Computed values

formula, symmetry, system, measured, functional, remark, result
tetragonal AlNaTe2, I4/mcm, "biaxial ε∥ = -1%, (001) plane", -, HSE06@PBE, -, calculated band gap 1.86 eV
Cd3In2GeO8, Cm, -2% uniaxial strain along [100], -, DFT (PBE), -, calculated band gap 0.40 eV
cubic Cr3Si, Fm-3m, -, -, DFT (PBEsol), without LO-TO splitting, top optical phonon 390 cm⁻¹
HfTiO4, P-4m2, on the lattice of HfSnO4, -, B3LYP, -, calculated smallest direct gap 3.959 eV
monoclinic ordered Hf0.25Ti0.75O2, Pm, "biaxial ε∥ = -2%, (001) plane", -, DFT (PBEsol), -, longest distance from Hf to its first shell of neighbours 2.121 Å; strain normal to the (001) plane 2.448 %
ZrPbSe2Te, -, isolated sheet, -, DFT-LDA, doubtful, ionization potential 6.09 eV
tetragonal ordered Hf0.5Zr0.5SiO4, I-4m2, +3% uniaxial deformation along [001], -, AM05, -, calculated smallest direct gap 4.815 eV
trigonal NiPd, P-3m1, -, -, PET-OMat-S (machine-learned potential), -, bulk modulus 176 GPa
hcp Co, -, -, saturation moment per atom = 1.7 μB (0 K), DFT (r2SCAN), -, net moment 1.71 μB per atom
trigonal ordered SnSSe0.5Te0.5, P3m1, -0.5% uniaxial deformation along [0001], -, PBE+D3(BJ), -, volume 25.1 Å³ per atom
pyrochlore Ta2Cd2O7, -, "uniaxially strained by +3% along [110], zero transverse strain", -, WC, -, calculated smallest direct gap 2.201 eV
tetragonal IrBa2O4, I4/mmm, +1.5% uniaxial deformation along [100], -, MACE-MPA-0 (machine-learned potential), without LO-TO splitting, top optical phonon 501 cm⁻¹